Sr2AsCl (R-3m, rhombohedral)
functional: DFT (PBEsol)
remark: without LO-TO splitting
top optical phonon: 165 cm-1

Cu2In2S3Te (C2), at 1 GPa
functional: MACE-MPA-0+D3(BJ) (machine-learned potential)
volume: 22.7 Å³/atom

LaRhH6 (R-3m)
functional: DFT (PBEsol)
mean electron mass: 0.53 m_e

calcium titanium lead oxide (CaTiPb2O6) (F-43m, cubic)
functional: BEEF-vdW
calculated band gap: 2.13 eV